First-principles data

zinc-blende ZnS [F-43m], Ag on Zn's site next to Cl on S's site, charge 0
functional: r²SCAN
remark: such values missed their lab check, which had only other elements
S 2p core-electron binding energy shift ΔCEBE referenced to defect-free bulk (initial-state model, mean of 3 atoms at a distance of 3.1 Å from the defect centre): -0.41 eV
Zn 2p core-electron binding energy shift ΔCEBE referenced to defect-free bulk (initial-state model, mean of 3 atoms at a distance of 3.2 Å from the defect centre): 0.28 eV
S 2p core-electron binding energy shift ΔCEBE referenced to defect-free bulk (initial-state model, mean of 2 atoms at a distance of 4.0 Å from the defect centre): 0.10 eV
Zn 2p core-electron binding energy shift ΔCEBE referenced to defect-free bulk (initial-state model, mean of 3 atoms at a distance of 4.8 Å from the defect centre): -0.17 eV
S 2p core-electron binding energy shift ΔCEBE referenced to defect-free bulk (initial-state model, mean of 3 atoms at a distance of 4.9 Å from the defect centre): 0.13 eV